A neutral v_C center in a sheet of Ti2CF2 (45-atom supercell) was studied in GGA-PBEsol, where its work function equals 4.58 eV.
Within BEEF-vdW, a sheet of 2H-NbTe2 [P63/mmc] (2 layers) is found to have a density of states within about 0.2 eV of the Fermi level of 1.041 states/eV per atom.
Within LDA, an Al_Zn center in PtAu2Zn [P4mm] (12.5% Al doping) is found to have a density of states within about 0.4 eV of the Fermi level of 0.293 states/eV per atom.
Within optB86b-vdW, Cu2VS4 [P-42m] is found to have a theoretical band gap of 0.00 eV.